Computed values

## As1 Fe1 Pd5 [P4/mmm, no. 123]
r²SCAN results
density ρ: 10.27 g/cm³
energy above the convex hull of competing phases: -20 meV atom⁻¹
atomization energy per atom: 4.31 eV atom⁻¹
total DOS at the Fermi energy: 0.26 per eV per atom

## NaOCN [R3m]
r²SCAN results
density ρ: 1.94 g/cm³
energy above the convex hull of competing phases: 79 meV atom⁻¹
atomization energy per atom: 5.12 eV atom⁻¹
expt.: density 1.937 g/cm³ (F5_1 type)

## Nb8 Ni2 O15 [C2/c, no. 15]
r²SCAN results
density ρ: 6.49 g/cm³
energy above the convex hull of competing phases: 236 meV atom⁻¹
atomization energy per atom: 6.44 eV atom⁻¹

## anti-ThCr2Si2-type Gd2BiO2
r²SCAN results
density ρ: 8.85 g/cm³
energy above the convex hull of competing phases: -93 meV atom⁻¹
atomization energy per atom: 6.07 eV atom⁻¹
total DOS at the Fermi energy: 0.13 per eV per atom

## Co1 Fe4 O8 Zn1 [R3m, no. 160]
r2SCAN+U results
density ρ: 5.28 g/cm³
energy above the convex hull of competing phases: 10 meV atom⁻¹

## Ir1 Mn1 O4 [I41md, no. 109]
r²SCAN results
density ρ: 8.66 g/cm³
energy above the convex hull of competing phases: 18 meV atom⁻¹
atomization energy per atom: 5.08 eV atom⁻¹

## As1 Cu3 S4 [P-43m, no. 215]
r²SCAN results
density ρ: 4.50 g/cm³
energy above the convex hull of competing phases: 37 meV atom⁻¹
atomization energy per atom: 3.57 eV atom⁻¹
total DOS at the Fermi energy: 0.24 per eV per atom
expt.: As1 Cu3 S4 (enargite, Pmn21): density 4.4 g/cm³ (mineral, specific gravity)

## LiAl2Te3I [Cm]
r2SCAN+rVV10 results
density ρ: 4.19 g/cm³
energy above the convex hull of competing phases: 20 meV atom⁻¹
atomization energy per atom: 3.33 eV atom⁻¹